[WC] W₃Mo₂N₅ [Cm, #8], +1% biaxial strain in the (100) plane: density of states within about 0.2 eV of the Fermi energy = 0.511 states/eV per atom
[WC] NaAg₂SbS₄ [I4̄2m, #121]: ΔHf = -0.33 eV/atom
[GGA-PBEsol] Ag₃Cu₃Sn₂ [Pmm2, #25]: distance from silver to the furthest atom in its first coordination sphere = 3.017 angstrom
[GGA-PBE] β-Li3N [P63/mmc], +0.75% biaxial strain in the (10-10) plane: one-third of the trace of the high-frequency dielectric tensor = 5.356, directionally averaged long-wavelength refractive index = 2.314; vs expt.: unstrained Li3N (P6/mmm): refractive index 2.12 (at 589 nm, only one index listed)
[GGA-PBEsol] SnGe [P6₃mc, #186], +2.4% uniaxial strain along [0001], other dimensions held: density of states within about 0.2 eV of the Fermi energy = 0.060 states/eV per atom
[GGA-PBEsol] MnCoNi2 [Pmmm]: density of states within about 0.4 eV of the Fermi energy = 1.279 states/eV per atom, highest spin magnetic moment among all atomic sites = 2.844 Bohr magnetons
[PET-OMat-S (machine-learned potential)] LuAgS₂ [I4₁/amd, #141], -0.8% biaxial strain in the (100) plane: strain energy = 0.947 meV per atom, direction-averaged in-plane stress σip (positive for tension) = -0.890 GPa
[PET-OMat-S+D3(BJ) (machine-learned potential)] WMo₃S₈ [Pmm2, #25]: modulus of rigidity (Hill average) = 36.96 GPa, Hill Young's modulus EH = 91.97 GPa, VRH Poisson's ratio = 0.244